Simulation summary

low-density amorphous InGaZnO4 (4.75 g/cm³), O atom (bonded to 1 In and 2 Ga; 3.30 Å from the defect) at an O vacancy (charge +2; the missing O was bonded to 3 In and 1 Ga; nearest metals In at 2.0 Å, Ga at 2.2 Å, In at 2.4 Å, In at 2.8 Å and Zn at 3.5 Å) / r²SCAN (remark: not checked against measurements; a learned potential made the glass; without the cell's charged background, about 0.2 eV higher per unit of positive charge; with the core hole its sign may differ) / initial-state ΔBE(O 1s) vs. the O mean in the defect-free film -0.09 eV / O 1s binding energy shift in the initial-state approximation, relative to the same atom without the defect 0.04 eV
Cu(111) (clean surface), reaction Hf(MeCp)2Me(OMe) → C14H19HfO* + H* (by C-H scission; Hf(MeCp)2Me(OMe) = methoxo(methyl)bis(methylcyclopentadienyl)hafnium), 1.48 nm² surface unit cell / r2SCAN+rVV10 (remark: this method missed its lab check on barriers) / Ea from the adsorbed state 1.13 eV / ΔE‡ relative to the separated reactants -0.05 eV
an adlayer of SiH3 on Si-terminated NbSi2(10-12), 1.53 nm² cell / r2SCAN+rVV10//rev-vdW-DF2 (remark: not checked against measurements) / average formation energy per adsorbate with respect to SiH4 and H2 gases, 0.7 adsorbates/nm² -1.04 eV / average formation energy per adsorbate with respect to SiH4 and H2 gases, 2.6 adsorbates/nm² -1.03 eV / average formation energy per adsorbate with respect to SiH4 and H2 gases, 3.9 adsorbates/nm² -0.95 eV / average formation energy per adsorbate with respect to SiH4 and H2 gases, 5.2 adsorbates/nm² -0.89 eV / average formation energy per adsorbate with respect to SiH4 and H2 gases, 6.5 adsorbates/nm² -0.72 eV / average formation energy per adsorbate with respect to SiH4 and H2 gases, 7.8 adsorbates/nm² -0.59 eV
O vacancy in amorphous Ga–Zn–O with a cation ratio Ga:Zn of 1:2 / DD-PBE0 + transition-state theory with r2SCAN prefactors (remark: a learned potential made the glass; not checked against measurements) / standard deviation across samples of the Arrhenius activation energy of defect diffusion, charge state +2, 100 to 400 °C 0.31 eV
B19 WIr in Pmma, crystal structure from r2SCAN, cell edges b, a, c in order of increasing length / r2SCAN + Boltzmann transport with a constant mean free path (remark: not checked against measurements) / transverse ordinary magnetoresistance Δρ/ρ0 (three-axis mean, B × mean free path = 100 T·nm) 0.87 % / transverse ordinary magnetoresistance Δρ/ρ0 (three-axis mean, B × mean free path = 1000 T·nm) 22 % / orbital Δρ∥/ρ0 averaged over three axes at Bℓ = 100 T·nm 0.26 % / orbital Δρ∥/ρ0 averaged over three axes at Bℓ = 1000 T·nm 5.5 %
unimolecular decomposition of the free As2H4 cation to H + AsH2AsH⁺, parent molecule: diarsane / ωB97M-V//ωB97X-D3(BJ) (remark: not checked against measurements) / dissociation energy at 0 K 2.49 eV
the gas-phase dissociative electron attachment e⁻ + CH2(SiCl3)2 → SiCl3CH2⁻ + SiCl3, parent molecule: bis(trichlorosilyl)methane / r2SCAN-D4//ωB97X-D3(BJ) (remark: not checked against measurements) / Eth (thermochemical, 0 K) 1.59 eV
Cu_Al in IrAl(110) (top surface layer, Al/Ir-terminated) / rev-vdW-DF2 (remark: this method missed its lab check on pure metals) / substitutional formation energy E_form (Cu supplied by solid copper, Al removed to solid aluminum) 2.17 eV / segregation energy relative to the equivalent site 4.4 Å below the surface (negative if this site is favored) 0.14 eV
EtCpH adsorbed on Rh(211), EtCpH: 1-ethylcyclopentadiene / r2SCAN+rVV10//rev-vdW-DF2 (remark: the same calculation in rev-vdW-DF2 missed its lab check; the slab's lower magnetic state isn't used) / binding energy to the surface (negative if bound) -3.35 eV / formation energy referenced to gas-phase CH4 and H2 4.67 eV
gaseous HfCl3I, name: trichloroiodohafnium / B2GP-PLYP-D3(BJ)//ωB97X-D3(BJ) (remark: not checked against measurements) / first vertical ionization energy 10.20 eV / adiabatic ionization energy 9.89 eV / adiabatic electron affinity 1.17 eV
clean NiAl(110), O atom (bonded to C, and to Al of the surface) of intact adsorbed acetic acid, adsorption density 1.08 nm⁻² / r2SCAN ΔSCF on r2SCAN+rVV10 geometries (remark: its lab check passed, but had no case like this; at best metastable, as a reacted form is lower) / Fermi-referenced O 1s XPS binding energy calibrated to a single measured peak 532.77 eV
a-SiO2 (4.1 OH/nm²), reaction O-[C4H12NSi]* + Ru(dmpd)2 → O-Ru(dmpd)* + [C4H12NSi]dmpd (Ru(dmpd)2 = bis(2,4-dimethylpentadienyl)ruthenium) at a full inhibitor layer of bis(dimethylamino)dimethylsilane (bound by SiMe2(NMe2)2 + H* → SiC4H12N* + C2H7N; 2.1 per nm²), 1.45 nm² surface unit cell / HSE06-D3(BJ)//r2SCAN+rVV10 (remark: not checked against measurements; a higher saddle may lie on the way; a spectator ligand has slipped on or left its metal; one patch of a glass that a learned potential made; the slab has a lower form) / ΔE‡ relative to the separated reactants 4.04 eV / Ea from the adsorbed state 4.96 eV
gaseous RuO, name: ruthenium monoxide / PBE0-D3(BJ)//ωB97X-D3(BJ) (remark: not checked against measurements; a ground state's spin is unsure) / adiabatic ionization energy 8.81 eV
gaseous SnH(NH2)3⁻, doublet, anion of: triamidohydridotin / ωB97X-D3(BJ) (remark: the ion is at best metastable) / Hirshfeld charge of the tin atom 0.17 e / Hirshfeld atomic charge of the terminal H on the Sn centre -0.19 e / Hirshfeld charge on each NH2 ligand -0.33 e / Hirshfeld atomic spin population of tin 0.54 / Hirshfeld ρs of the terminal H at the central Sn 0.19 / lowest Hirshfeld spin population of any NH2 ligand 0.02
AlMe3 adsorbed on Si(100)-(2×1), with one Br on each dimer atom, coverage 0.85 per nm², intact / r2SCAN+rVV10 (remark: at best metastable, as a reacted form is lower in r2SCAN+rVV10) / total Bader charge summed over the adsorbate atoms, net of nuclear charge -0.01 e / E_vac(after adsorption) − E_vac(before adsorption) 0.20 eV
Mo(110) (clean surface), dicarbonyl(methylcyclopentadienyl)(nitrosyl)molybdenum adsorbed on a full inhibitor layer of butanethiol (bound by BuSH → C4H9S* + ½ H2; 5.9 per nm²), less one molecule per cell,, 1.54 nm² surface unit cell, gas-phase pressure of 10 Pa / transition-state theory on r2SCAN+rVV10 (remark: not checked against measurements; it binds more strongly between the inhibitors; with estimated vibrations) / log₁₀ of the equilibrium fractional surface coverage of the undissociated molecule at 250 °C, reactions excluded -8.9
Ti in P63/mmc, interstitial F at the prismatic ⟨a⟩ edge dislocation, Burgers vector 1/3⟨11-20⟩, line along [0001], glide plane (1-100), one defect per 9.2 Å of line / GGA-PBEsol (remark: the same calculation in r2SCAN missed its lab check in other metals) / defect–dislocation binding energy, positive for attraction 0.27 eV
4H-SiC, N-B pair (N_{C}–B_{C}), 4H polytype, charge +1, spin 1/2, on the hexagonal site of C and the quasi-cubic site of C, about C1 symmetry, nucleus: Si with 2 C at 1.87 Å, 1 N at 1.91 Å and 1 B at 1.92 Å, 1.92 Å from the atom with the most spin / DD-PBE0 on HSE06 geometries / integrated spin magnetization in the atom's Voronoi volume 0.006 electrons
the first transition state in the aqueous cleavage of the Si-O bond of SiH2(OH)-OSiH3 (a cluster model of hydrogen silsesquioxane) by water (helped by H3PO4), 3 further explicit waters, etchant at 1 mol/L, associative path; at this point: Si-O forms / B3LYP-D4/C-PCM / Si–O distance to the leaving group 1.689 angstrom / magnitude of the unstable-mode frequency 56 cm-1 / Si-O distance (forming bond) 2.430 angstrom / entering group–reaction centre–leaving group angle 177 degrees
(2×2)-O_hcp/Ru(0001) at θ_O = 0.25, C atom (bonded to 2 H and 2 C) of intact adsorbed EtCOOH, adsorption density 0.99 nm⁻² / r2SCAN ΔSCF on r2SCAN+rVV10 geometries (remark: not checked against measurements; the hole is probably overscreened in this small cell) / core-level C 1s binding-energy shift (relative to C bonded to 2 H and 2 C in gaseous EtCOOH, after adding the adsorbate-free surface's work function) -0.60 eV / final-state (screening) part of the C 1s shift (relative to C bonded to 2 H and 2 C in gaseous EtCOOH, after adding the adsorbate-free surface's work function) -1.60 eV
shorted metal-ferroelectric-metal structure of Pca2_1 ZrO2(001) with W(110) as top and bottom electrodes, 8 cation planes thick, bcc W strained to fit the film, abrupt single-domain model, polarization counted from cubic fluorite, at the interface that the polarization points toward / r2SCAN+rVV10 (remark: not checked against measurements) / height of the first electrode layer above the film's outermost cations 2.56 angstrom / first-layer buckling of the electrode 0.33 angstrom / Bader charge per unit area of the electrode half nearer the interface -0.02 e/nm² / mean O Bader charge (outermost O sites of the film) -1.26 e / furthest extent of the film's oxygen beyond its last cation layer towards the electrode 0.94 angstrom
gaseous GaHI2, name: hydridodiiodogallium / r2SCAN-D4//ωB97X-D3(BJ) (remark: not checked against measurements) / adiabatic ionization energy 9.12 eV / adiabatic electron affinity 1.69 eV
monoclinic HfO2 (-111) surface after fluorination (18.3 × 10¹⁴ F atoms/cm²), surface O atom (bonded to 3 Hf; 4.6 Å below the adsorbate-free surface's top heavy atom; one of 3 alike) beside reacted F2 (split into 2 × F (on Hf)), adsorption density 0.76 nm⁻² / r2SCAN ΔSCF on r2SCAN+rVV10 geometries (remark: its lab check passed, but had no case like this; the surface is metastable, as it has a lower form; other products may be lower) / oxygen 1s ionisation energy referred to the adsorbate-free surface's vacuum level after calibration against a single measured line 537.39 eV / EB(O 1s) − EB(substrate O 1s) -0.45 eV / O 1s XPS shift due to initial-state effects, measured from the substrate's own peak -0.33 eV / relaxation contribution to the O 1s chemical shift with respect to the substrate peak -0.12 eV
gaseous Ir(MeCp)(C4H6), name: (butadiene)(methylcyclopentadienyl)iridium / r2SCAN-D4//ωB97X-D3(BJ) (remark: not checked against measurements) / first vertical ionization energy 7.07 eV / adiabatic ionization energy 6.63 eV
anatase TiO2 with 1 Ta for Ti and 1 N for O in 8 formula units, lowest arrangement found, stress-free, space group Cm / r2SCAN+rVV10 (remark: not checked against measurements) / relative contribution of N orbitals to the VB edge 0.45 / relative contribution of O orbitals to the VB edge 0.45 / relative contribution of Ti orbitals to the VB edge 0.08 / Ti weight at the conduction band minimum (CBM) 0.95
a-TiO2 (4.1 OH/nm²), reaction O-H* + Mo(NMe2)4 → O-Mo(NMe2)3* + HNMe2 (Mo(NMe2)4 = tetrakis(dimethylamido)molybdenum), 1.46 nm² surface unit cell, gas-phase pressure of 10 Pa / transition-state theory on r2SCAN+rVV10 (remark: not checked against measurements; one patch of a glass that a learned potential made) / Arrhenius activation energy for desorption of the gaseous product at 250 °C 0.82 eV / log10 A (s⁻¹) for desorption of the gaseous product at 250 °C 18.5 / log10 k_des (k_des in s⁻¹) for the gaseous product at 250 °C 10.6
gas-phase reaction [In(OSiMe3)3]2 → 2 In(OSiMe3)3 / PBE0-D3(BJ) (remark: not checked against measurements) / dissociation enthalpy at 298 K 262.9 kJ mol⁻¹ / entropy of reaction, ΔS_rxn (T = 298 K, P = 1 bar) 253 J/(mol K)
amorphous 1:3:2 indium-gallium-zinc oxide, O atom (bonded to 1 In and 2 Ga; 2.35 Å from the defect) at interstitial H (charge +1; as a hydroxyl; nearest metals Zn at 2.4 Å, In at 2.4 Å, Zn at 2.5 Å, Zn at 2.7 Å and Zn at 2.7 Å) / r²SCAN (remark: not checked against measurements; a learned potential made the glass; without the cell's charged background, about 0.2 eV higher per unit of positive charge; with the core hole its sign may differ) / initial-state ΔBE(O 1s) vs. the O mean in the defect-free film 0.21 eV / O 1s binding energy shift in the initial-state approximation, relative to the same atom without the defect 0.20 eV
a-Al2O3 (7.2 OH/nm²), tetrakis(dimethylamido)hafnium adsorbed on a full inhibitor layer of aniline (bound by aniline + OH* → C6H6N* + H2O; 4.5 per nm²), 1.11 nm² surface unit cell, gas-phase pressure of 10 Pa / transition-state theory on HSE06-D3(BJ)//r2SCAN+rVV10 (remark: not checked against measurements; one patch of a glass that a learned potential made; the slab has a lower form; with estimated vibrations) / log₁₀ of the equilibrium fractional surface coverage of the undissociated molecule at 250 °C, reactions excluded -8.8
tetragonal ZrO2 in P42/nmc with Ce on 6.25% of cation sites, dopants filling adjacent cation planes in sequence, normal to b of the polar phase, supercell of Zr30Ce2O64, σij = 0 for all components / r²SCAN (remark: the same calculation in r2SCAN+rVV10 missed its lab check) / mean static k value at fixed strain 56.4 / smallest principal static relative permittivity, strain-clamped 19.3 / intermediate principal static dielectric constant at constant strain 74.0 / highest principal static relative permittivity at constant strain 75.9
gas-phase reaction Cu(dmap)2 → Cu(dmap) + dmap, dmap: 1-dimethylamino-2-propoxide / rev-vdW-DF2//PBE0-D3(BJ) (remark: not checked against measurements) / ΔH_298K of reaction 308.2 kJ mol⁻¹
one additional N atom incorporated in an amorphous Ta36Si14N50 matrix, in one cell, at the highest saddle of the easiest endless path, with nearby atoms Si 2.03, Ta 2.09, Ta 2.09, Si 2.19, Si 2.20, Ta 2.51 Å away, without zero-point energy / PBEsol on rescaled r2SCAN geometries (remark: not checked against measurements; exchange with the host's own atoms wasn't searched, and may be easier; for H in metallic glasses such barriers are mostly above the measured ones; a learned potential made the glass) / Ea,perm (per atom, vs. N2 gas) 0.80 eV / activation energy of the diffusion coefficient 2.37 eV